{"compound": "BaScP2O8", "space_group": "P-3m1", "system": "neutral Li interstitial, 36-atom cell", "method": "DFT (PBEsol)", "density of states within about 0.4 eV of the Fermi level [states/eV per atom]": 0.618}
{"compound": "Co2B", "space_group": "I4/mcm", "system": "phosphorus dopant on a boron site, substitution level 1/8", "method": "DFT-LDA", "density of states within about 0.4 eV of the Fermi level [states/eV per atom]": 1.116, "spin polarisation near the Fermi level [%]": -35.82, "net spin moment of the cell [μB]": 10.79, "largest spin moment on one atom [μB]": 0.784}
{"compound": "Ti2AlC MAX phase", "space_group": "P6_3/mmc", "system": "gold dopant on a titanium site, substitution level 1/16", "method": "HISS", "density of states within about 0.4 eV of the Fermi level [states/eV per atom]": 0.333}
{"compound": "SrZrCu10", "space_group": "Pmmm", "system": "Zn substituting for Cu (site 2 of 5), 1 in 20", "method": "HSE12", "density of states within about 0.4 eV of the Fermi level [states/eV per atom]": 0.364}
{"compound": "NbPd9Ag2", "space_group": "P4/mmm", "method": "r²SCAN+D3(BJ)-ATM", "density of states within about 0.4 eV of the Fermi level [states/eV per atom]": 0.752}
{"compound": "MgNi2AsO6", "space_group": "R3", "method": "DFT (PBEsol)", "density of states within about 0.4 eV of the Fermi level [states/eV per atom]": 0.281, "spin polarisation near the Fermi level [%]": 59.81, "largest spin moment on one atom [μB]": 1.262}
{"compound": "rock-salt NbC", "space_group": "Fm-3m", "method": "PBEsol+SOC", "density of states within about 0.4 eV of the Fermi level [states/eV per atom]": 0.362}
{"compound": "Cu4ZnCdAl2Te8", "space_group": "Amm2", "method": "MN12-SX", "density of states within about 0.4 eV of the Fermi level [states/eV per atom]": 0.352}
{"compound": "TaW4N5", "space_group": "P-6m2", "method": "vdW-DF-cx", "density of states within about 0.4 eV of the Fermi level [states/eV per atom]": 0.445}
{"compound": "Ni2CuAl3", "space_group": "P21/m", "system": "neutral Cu-on-Ni antisite (site 1 of 2), 24-atom cell", "method": "HSE06 hybrid DFT", "density of states within about 0.4 eV of the Fermi level [states/eV per atom]": 0.213}
{"compound": "Y5AgS4", "space_group": "C2/m", "method": "v2-sregTM", "density of states within about 0.4 eV of the Fermi level [states/eV per atom]": 0.487}
{"compound": "SrZn2Al6", "space_group": "P4/mmm", "system": "neutral Zn vacancy, 36-atom cell", "method": "DFT (PBEsol)", "density of states within about 0.4 eV of the Fermi level [states/eV per atom]": 0.431}